First-principles data

S on Se's site in free-standing monolayer InSe was studied in rev-vdW-DF2 (remark: not checked against measurements), where its formation energy when neutral (from α-S and solid Se) equals -0.10 eV.
Within B2GP-PLYP-D3(BJ)//ωB97X-D3(BJ), the gas-phase dissociative electron attachment e⁻ + SiMe3(Me-amd) → SiMe3⁻ + Me-amd (Me-amd: N,N'-dimethylacetamidinato) (remark: not checked against measurements) is found to have a 0 K thermochemical threshold energy of 3.42 eV.
Substitutional copper on the titanium site (Cu$_\text{Ti}$) in tetragonal SrTiO$_3$ (charge -2, spin 1/2, about C1 symmetry, nucleus: O with 1 Ti at 1.82 Å, 1 Cu at 2.06 Å and 4 Sr at 2.56 to 2.91 Å, 2.06 Å from the atom with the most spin) was studied in r2SCAN on HSE06 geometries (remark: some of the distortion may be the host's own; in a test radical the isotropic part was over 25% off the all-electron value), where its isotropic ¹⁷O hyperfine constant A$_{iso}$ equals -22.2 MHz and its oxygen-17 anisotropic hyperfine constant b, defined by A∥ = a + 2b equals -6.27 MHz.
Within r2SCAN meta-GGA, a Ga atom (neighbours O at 1.93, 1.97, 1.98, 2.02 and 2.34 Å; H at 1.62 Å; nearest metal Ga at 2.83 Å; 1.62 Å from the defect) at interstitial H (charge -1; as H on metal; nearest metals Ga at 1.6 Å, Ga at 2.2 Å, Ga at 3.2 Å, Ga at 3.3 Å and In at 3.4 Å) in amorphous In-Ga-Zn oxide (In:Ga:Zn = 1:4:1) (remark: not checked against measurements; a learned potential made the glass; usually not the lowest form at this charge; includes a lasting rearrangement of the glass; without the cell's charged background, about 0.2 eV higher per unit of positive charge; with the core hole its sign may differ) is found to have a Ga 1s binding energy shift in the initial-state approximation, relative to the Ga mean in the pristine film of -0.50 eV and a defect-induced initial-state shift in the Ga 1s binding energy of the same atom of -0.27 eV.